crystal & symmetry & system & theory & result \\
\hline
Pd4Ge & P2/m & - & DFT (LDA) & density of states within about 0.4 eV of the Fermi energy 0.532 states/eV per atom \\
Zr2PSe2 & C2/m & - & rVV10 & density of states within about 0.4 eV of the Fermi energy 0.340 states/eV per atom; maximum zone-centre phonon frequency ω_max of the modelled cell 353.6 cm⁻¹ \\
Ga6Sb3SeS2 & C2/m & - & DFT (r2SCAN) & density of states within about 0.4 eV of the Fermi energy 0.348 states/eV per atom; maximum zone-centre phonon frequency ω_max of the modelled cell 182.7 cm⁻¹ \\
PdRhCo3 & Cmmm & - & DFT (LDA) & density of states within about 0.4 eV of the Fermi energy 1.399 states/eV per atom; spin polarization around the Fermi energy -28.54 %; maximum spin magnetic moment on a single atom 1.676 μ_B \\
half-Heusler MgPtSb & - & - & DFT (r2SCAN) & density of states within about 0.4 eV of the Fermi energy 0.408 states/eV per atom; isotropic shear modulus μ (Hill approximation) 37.91 GPa; Young's modulus (Voigt–Reuss–Hill average) 101.7 GPa; c11 150.2 GPa; c12 84.55 GPa; c44 41.75 GPa \\
Y4Zr2CN5 & C2/m & - & DFT (r2SCAN) & density of states within about 0.4 eV of the Fermi energy 0.148 states/eV per atom; maximum zone-centre phonon frequency ω_max of the modelled cell 598.9 cm⁻¹; Y2ZrN3–Y2ZrC3 mixing energy (P-3m1 endmembers as reference) -3.115 meV/atom \\
MgAl3 & Fmmm & - & DFT (LDA) & density of states within about 0.4 eV of the Fermi energy 0.385 states/eV per atom \\
Zr3Nb2TiN6 & P3m1 & - & vdW-DF2 & density of states within about 0.4 eV of the Fermi energy 0.381 states/eV per atom \\
BaRh2Cd & R-3m & - & DFT (LDA) & density of states within about 0.4 eV of the Fermi energy 0.884 states/eV per atom \\
Al4Sb3N & Cm & - & MVS & density of states within about 0.4 eV of the Fermi energy 0.151 states/eV per atom \\
Cr8Al3B & P422 & on the lattice of W8Al3B & BLYP & density of states within about 0.4 eV of the Fermi energy 0.908 states/eV per atom \\
Ca2IrPdZn & Cm & - & LAK & density of states within about 0.4 eV of the Fermi energy 0.351 states/eV per atom \\